Calculated properties

LAK on r2SCAN geometries run on amorphous InGaZnO₄ (a-InGaZnO₄), O atom (bonded to 1 Ga and 2 Zn at 1.79 to 2.05 Å), undefected host, quenched structure no. 3 (remark: such values missed their lab check; a learned potential made the glass; the sign means little, as η is near 1) finished: ¹⁷O quadrupolar coupling constant C_Q = 4.16 MHz